Simulation summary

hybrid DFT (HSE06) run on corundum (Al2O3), C(Al), charge 0, spin 1/2, about C3 symmetry, nucleus: Al with 6 O at 1.83 to 1.97 Å, 2.95 Å from the atom with the most spin, mean of 3 alike (remark: the isotropic part lacks core polarization) finished: ²⁷Al Fermi contact coupling A_iso = 5.98 MHz, ²⁷Al anisotropic hyperfine constant b (A∥ = a + 2b) = 0.97 MHz